Computed values

1. Sr2CrNbO6 [C2/m], at 4 GPa: GGA-PBEsol (remark: not the ground state) lowest optical phonon at the zone centre (negative if imaginary) 45.95 cm⁻¹
2. YRhAu2 [P4/mmm]: WC+SOC density of states within about 0.2 eV of the Fermi level 0.151 states/eV per atom, mean Fermi velocity 6.019 10⁵ m/s
3. Al3P2As [C222]: r²SCAN formation energy -0.7 eV per atom
4. tetragonal BaO2 [I4/mmm], -4.5% biaxial strain in the (110) plane: HSE calculated band gap 3.7 eV
5. S [C2221], +1.5% biaxial strain in the (001) plane, other dimensions held: PET-OMAD-S+D3(BJ) (machine-learned potential) energy relative to the unstrained cell 1.216 meV/atom, mean in-plane stress, positive in tension 0.573 GPa
6. YIn [Pm-3m], on the lattice of YAg: vdW-DF2 density of states within about 0.2 eV of the Fermi level 0.498 states/eV per atom, mean Fermi velocity 3.946 10⁵ m/s
7. ordered MgHf0.5Zr1.5In3 [I4mm]: r²SCAN volume 22 Å³ per atom
8. K2CdSnS4 [C2]: r²SCAN hole mass (harmonic mean over directions) 0.981 m_e